Simulation summary

formula, system, theory, remark, result
"Si(111), with one H on each top Si atom", "etch step (*Si)3SiCl + HF(g) → (*Si)2SiClF + *SiH (HF breaking the Si-Si back bond), 1.15 nm² cell", HSE06-D3(BJ)//r2SCAN+rVV10, "its k-points omit Γ, so the gap may be too wide; other bonds change too", "calculated band gap of the thin slab with adsorbed products, including surface states 1.92 eV"
(101) surface of α-cristobalite SiO₂ with a single-silanol density of 4.9 nm⁻², "etch step (*O)SiF3 + HF(g) + MeOH(g) → *OH + CH3OH(g) + SiF4(g) (HF breaking the last Si-O back bond, with MeOH as the proton's relay; once the site has reacted with 2 HF), periodic slab with a lateral area of 1.63 nm²", HSE06-D3(BJ)//r2SCAN+rVV10, -, "calculated electronic band gap of the thin slab prior to the step, with surface states included 7.73 eV; slab HOMO energy vs. vacuum before the reaction step -9.20 eV; vacuum-aligned LUMO level of the starting slab -1.47 eV; calculated Eg (thin slab with surface states, after the step, any gaseous product desorbed) 7.48 eV; E_HOMO of the reacted slab (E_vac = 0, any gas product removed) -8.85 eV; lowest unoccupied energy level of the slab relative to vacuum after the reaction step and removal of any gaseous product -1.37 eV"